[r2SCAN molecular dynamics] Mo(110), with half a layer of O in threefold hollows (2×1), one impact of a neutral 25 eV Ar atom, incident along the normal, on a line that passes 0.97 Å from Mo 0.1 Å below the top and 1.70 Å from Mo at the top, slab at 0 K, depths below the host's highest atom, negative above it (remark: one trajectory, not a mean): ΔE_pot(t = 38 fs) = 11.64 eV, ΔE_pot(t = 53.2 fs) = 8.20 eV, ΔE_pot(t = 65.1 fs) = 10.78 eV, ΔE_pot(t = 76.2 fs) = 10.99 eV, ΔE_pot(t = 97.8 fs) = 11.56 eV, ΔE_pot(t = 108.6 fs) = 12.79 eV
[r2SCAN+rVV10] amorphous InGaZnO4 with 6.9 OH per nm², etch step *Zn + *OH + HF(g) + NH3(g) → *Zn-F + H2O(g) + NH3(g) (HF turning OH into H2O, with NH3 as the proton's relay, with its F going to Zn), 1.16 nm² cell (remark: one patch of a glass that a learned potential made; the surface is metastable, as it has a lower form): ZPE correction to the co-adsorption energy of the two molecules in the pre-reaction state = 0.14 eV, ΔE_ZPE for the reaction, from isolated reactants to isolated products = 0.01 eV